Within PBEsol, a (100)-oriented surface of monoclinic InGaO$_3$ (12.7 Å slab) is found to have an E$_{surf}$ of 0.50 J/m^2.
A (100)-oriented surface of wurtzite-derived MgGeN$_2$ (11.0 Å slab) was studied in PET-OMat-S (machine-learned potential), where its E$_{surf}$ equals 1.59 J/m^2.
Within PBE, a (001)-oriented surface of rutile-type SiO$_2$ (4.0 Å slab) is found to have an E$_{surf}$ of 2.83 J/m^2. When SiO2 (amorphous) is measured, the mean surface energy is 0.259 J/m² (296 K, surface enthalpy, dried precipitated silica gel, heat of solution calorimetry).
A (001)-oriented surface of MgAg$_2$ (#63) (11.9 Å slab) was studied in PET-OMAD-S (machine-learned potential), where its E$_{surf}$ equals 0.91 J/m^2.
Within PET-OMAD-S (machine-learned potential), the (11-20) surface of AgCu2 (P-3m1) (5.4 Å film) is found to have an E$_{surf}$ of 1.46 J/m^2.
The (11-20) surface of Cd5S3SeTe (R3m) (4.2 Å film) was studied in r2SCAN, where its E$_{surf}$ equals 0.30 J/m^2.
A (001)-oriented surface of FeB-type TiSi (#62) (10.0 Å slab) was studied in PBE, where its E$_{surf}$ equals 2.42 J/m^2.
A (100)-oriented surface of ordered W$_{0.5}$Mo$_{0.5}$Si$_2$ (#65) (6.7 Å slab) was studied in PET-OMat-S (machine-learned potential), where its E$_{surf}$ equals 2.05 J/m^2.
Within PET-MAD-S 1.6 (machine-learned potential), the (110) surface of PtAgCuZn (Pmm2) (6.7 Å film) is found to have an E$_{surf}$ of 1.16 J/m^2.
Within LDA, a (101)-oriented surface of Zr$_2$Si (#140) (6.2 Å slab) (remark: doubtful: it includes the strain energy of another functional's geometry) is found to have an E$_{surf}$ of 2.26 J/m^2.
The (11-20) surface of CdMnTe2 (P-3m1) (4.1 Å film) was studied in PET-OMat-S (machine-learned potential), where its E$_{surf}$ equals 0.04 J/m^2.
Within PBEsol, a (0001)-oriented surface of 4H-Ag (16.3 Å slab) is found to have an E$_{surf}$ of 1.00 J/m^2. Experimentally, Ag (Fm-3m) has a mean surface energy of 1.14 J/m² (crystal-vapour).
A (11$\bar{2}$0)-oriented surface of CuCrS$_2$ (#160) (5.2 Å slab) was studied in LDA (remark: doubtful: it includes the strain energy of another functional's geometry), where its E$_{surf}$ equals 0.94 J/m^2.
Within LDA, a (010)-oriented surface of Pd$_2$Pt$_4$Ge$_3$ (#38) (11.6 Å slab) is found to have an E$_{surf}$ of 1.74 J/m^2.
A (11$\bar{2}$0)-oriented surface of ordered AlP$_{0.2}$As$_{0.6}$Sb$_{0.2}$ (#160) (4.0 Å slab) was studied in LDA, where its E$_{surf}$ equals 0.69 J/m^2.
Within PET-OMAD-S (machine-learned potential), the (010) surface of Cd3S2Se (Imm2) (18.8 Å film) is found to have an E$_{surf}$ of 0.42 J/m^2.
A (11$\bar{2}$0)-oriented surface of In$_5$NP$_2$As$_2$ (#160) (8.3 Å slab) was studied in RPBE (remark: doubtful: it includes the strain energy of another functional's geometry), where its E$_{surf}$ equals 0.31 J/m^2.
A (001)-oriented surface of B1 KF (5.4 Å slab) was studied in WC (remark: doubtful: it includes the strain energy of another functional's geometry), where its E$_{surf}$ equals 0.18 J/m^2.
Within PET-OMat-S (machine-learned potential), a (0001)-oriented surface of β-Si$_3$N$_4$ (5.9 Å slab) is found to have an E$_{surf}$ of 2.61 J/m^2. When Si3N4 (phase not stated) is measured, the mean surface energy is 1.8 J/m² (powder, clean, not oxidised).
Within r2SCAN, a (110)-oriented surface of PdNiZn$_2$ (#47) (6.5 Å slab) (remark: doubtful: it includes the strain energy of another functional's geometry) is found to have an E$_{surf}$ of 1.49 J/m^2.
The (100) surface of RuAsN (Pmn21) (8.5 Å film) was studied in r2SCAN (remark: doubtful: it includes the strain energy of another functional's geometry), where its E$_{surf}$ equals 1.57 J/m^2.
Within r2SCAN, a (100)-oriented surface of HfVSi (#129) (7.2 Å slab) is found to have an E$_{surf}$ of 2.78 J/m^2.
A (001)-oriented surface of B1 CdS (13.5 Å slab) was studied in PET-OMat-S (machine-learned potential), where its E$_{surf}$ equals 0.28 J/m^2.
A (010)-oriented surface of C54 TiGe$_2$ (#70) (10.8 Å slab) was studied in PBE+rVV10L (remark: doubtful: it includes the strain energy of another functional's geometry), where its E$_{surf}$ equals 1.56 J/m^2.